Calculated properties

tetragonal SrIn2Ag [P4/mmm, tetragonal], uniaxial [100] strain of +3%, laterally clamped
functional: DFT (PBEsol)
density of electronic states g(E) within roughly 0.2 eV on either side of the Fermi level: 0.392 states/eV per atom
Fermi-surface average of vF: 6.356 10⁵ m/s
uniaxial stress (+ tensile, − compressive): 1.928 GPa